First-principles data

Mg_Zr-N_O in baddeleyite (zirconium oxide) (charge 0, spin 1/2, on the O site with 3 Zr at a mean 2.09 Å, about C1 symmetry, nucleus: Zr with 6 O at 2.05 to 2.31 Å and 1 N at 2.26 Å, 2.26 Å from the atom with the most spin) was studied in DD-PBE0 on HSE06 geometries (remark: the isotropic part lacks core polarization), where its ⁹¹Zr anisotropic hyperfine coupling constant b (A∥ = a + 2b) equals 0.62 MHz.